Computed values

| compound | symmetry | theory | result |
|---|---|---|---|
| B2 CoAl | Pm-3m | r²SCAN | r2SCAN square-wire resistivity ρ (w = 8 nm, T = 300 K) 36.1 μΩ cm |
| Ca5LuSi2ON | P21/m, monoclinic | a learned potential, on a structure that the potential relaxed and DFT didn't | MLIP-relaxed volume (no DFT relaxation) 20.60 Å^3/atom; formation energy from a machine-learning potential on its own relaxed structure without DFT relaxation -1.276 eV/atom; ML-potential decomposition energy (negative if stable, structure relaxed by the potential and not by DFT) 86 meV/atom |
| ThPd2Be2 | I4/mmm, tetragonal | PBEsol | heat of formation -0.5 eV/atom |
| Ca3P2 | C2/m | r²SCAN | net magnetization 0.0 Bohr magnetons per atom |
| AgBiS2 | R-3m, rhombohedral | r2SCAN+rVV10, averaged at 300 K | ⟨mh*⟩ 0.32 m_0 |
| NaSH | R3m | r²SCAN | electronic part of the relative permittivity at the r²SCAN level 3.18 |
| MgGe2As2S2 | P-3m1 | r2SCAN+rVV10 | heat of formation -0.6 eV/atom |
| NaPbBi | Cmmm, orthorhombic | r2SCAN+rVV10 | mean atomic volume 29 Å^3/atom |
| YIrP | I41md, tetragonal | the learned potential PET-MAD, at its own relaxed structure and not DFT's | equilibrium volume predicted by a machine-learned interatomic potential 18.89 Å^3/atom; MLIP formation energy (MLIP-relaxed structures) -1.356 eV/atom; formation energy with respect to competing phases, with relaxations and energies from the same ML interatomic potential -1 meV/atom |
| KLiO | P63/mmc, hexagonal | r²SCAN | ρ_calc 2.51 g/cc; decomposition energy (negative if stable) 84 meV/atom; cohesive energy of the solid 3.25 eV/atom |
| Tb2Re2C3 | C2/m, monoclinic | PET-OMat, Reuss's bound at 300 K, on a structure that the potential relaxed and DFT didn't | Reuss bulk modulus at room temperature from a machine-learning interatomic potential 153 GPa |
| HgZn3Se4 | Pmm2 | HSE06 | net magnetization 0.0 Bohr magnetons per atom |